With DFT-PBEsol, we obtain for YSc4InN6 (space group P-3m1) (remark: without LO-TO splitting) a highest zone-center phonon of 620 cm⁻¹.
With DFT-PBEsol, we obtain for rhombohedral HgBeZn2S4 (space group R3m) (remark: without LO-TO splitting) a highest zone-center phonon of 590 cm⁻¹.